formula & space group & system & theory & work function Φ [eV] \\
\hline
InCoIrSc & #216 & (110) surface, 8.9 Å thick film & vdW-DF & 3.9 \\
NiTa$_{2}$Si$_{2}$ & #12 & (001) surface, 8.0 Å thick film & r2SCAN+rVV10 & 4.2 \\
Sn$_{3}$Pd$_{2}$PtY$_{3}$ & #189 & (10$\bar{1}$0) surface, 19.3 Å thick film & DFT (PBEsol) & 3.3 \\
Ca2Mg4Zn & - & (0001) film, about 15 Å thick (on the ordered crystal's own axes), with Li for the outermost Mg & MS0 & 3.4 \\
GaCu$_{2}$NiSc$_{4}$ & #166 & (11$\bar{2}$0) surface, 4.5 Å thick film & DFT (PBEsol) & 3.5 \\
Mg5Pd4In4 & I4/m & (101) surface, 9.9 Å film & DFT (PBEsol) & 3.8 \\
Al$_{4}$Cu$_{3}$Ir$_{4}$Mo & #5 & (100) surface, 4.1 Å thick film & HSE06 hybrid DFT & 4.6 \\
PdNi4 & - & (100) film, about 7 Å thick ({211} on the underlying cubic axes) & r2SCAN meta-GGA & 4.6 \\
Y2NiSi2 & - & (001) film, about 9 Å thick (on the ordered crystal's own axes), with Lu for the outermost Y & DFT (PBEsol) & 3.4 \\
PtB & #164 & (10$\bar{1}$0) surface, 10.6 Å thick film & r2SCAN+SOC & 5.4 \\
ScZr2In3 & Cmmm & (100) surface, 6.6 Å film & MS0 & 3.8 \\
Ti3FeN & Cmcm & (110) surface, 8.6 Å film & optPBE-vdW & 3.3 \\